Computed values

According to r2SCAN, the (100) surface of Ho2Au2In (space group P4/mbm) has a work function φ of 4.17 eV.

According to r2SCAN, the (11-2) surface of Er2Cr2C3 (space group C2/m) has a work function φ of 3.10 eV.

At the r2SCAN level, tetragonal ordered Mg$_{1.5}$Hg$_{0.5}$Au(1 1 0) (space group No. 123) shows a work function φ of 4.06 eV.

At the r2SCAN level, monoclinic Cu$_8$Ge$_3$(1 1 1) (space group No. 12) shows a work function φ of 4.62 eV.

According to r2SCAN, monoclinic Ti$_2$V$_2$C$_3$(1 0 1) (space group No. 12) has a work function φ of 4.05 eV.

At the r2SCAN+rVV10 level, orthorhombic Sc$_5$Ni$_4$Ge$_6$(0 1 2) (space group No. 71) (NM calculation) shows a work function φ of 3.96 eV.

According to r2SCAN, the (101) surface of TiV2N (space group C2221) has a work function φ of 3.61 eV.

According to r2SCAN, orthorhombic UCoGe(1 0 1) (space group No. 62) has a work function φ of 3.14 eV.

At the r2SCAN level, monoclinic Zr$_6$Co$_2$N(2 0 3) (space group No. 12) shows a work function φ of 3.46 eV.

According to r2SCAN, orthorhombic Zr$_3$AlN(1 3 0) (space group No. 63) has a work function φ of 3.73 eV.

According to r2SCAN, tetragonal Pr$_2$ScSi$_2$(2 0 1) (space group No. 127) has a work function φ of 3.45 eV.

At the r2SCAN level, monoclinic Cr$_3$Ni$_7$(3 1 0) (space group No. 12) shows a work function φ of 4.39 eV.

At the r2SCAN level, tetragonal Sm$_5$Ir$_3$(1 1 1) (space group No. 130) shows a work function φ of 2.76 eV.

According to r2SCAN, the (100) surface of Nb3Mo2Ru (space group Cmmm) has a work function φ of 4.45 eV.

At the r2SCAN level, orthorhombic V$_5$AlC$_2$(0 0 1) (space group No. 71) shows a work function φ of 4.46 eV.

At the r2SCAN level, tetragonal UCoAs$_2$(1 0 3) (space group No. 129) shows a work function φ of 4.11 eV.

According to r2SCAN, CsCl-type SmZn(2 1 0) has a work function φ of 3.26 eV.

According to r2SCAN+rVV10, orthorhombic HfZr$_2$O(1 1 3) (space group No. 52) has a work function φ of 3.79 eV.

According to r2SCAN, monoclinic CuNi$_2$O$_4$(0 0 1) (space group No. 12) has a work function φ of 5.96 eV.

At the LDA level, the (011) surface of Ni3B (space group Pnma) (no spin) shows a work function φ of 5.19 eV.

At the r2SCAN level, orthorhombic V$_4$GaN$_2$(1 1 0) (space group No. 63) shows a work function φ of 3.79 eV.

According to r2SCAN+rVV10, tetragonal CaCu$_2$Si$_2$(1 0 3) (space group No. 139) has a work function φ of 3.99 eV.

At the r2SCAN+rVV10 level, tetragonal HfIn(1 0 0) (space group No. 123) shows a work function φ of 4.26 eV.

At the r2SCAN level, tetragonal Ta$_2$Ru(1 1 6) (space group No. 139) shows a work function φ of 4.01 eV.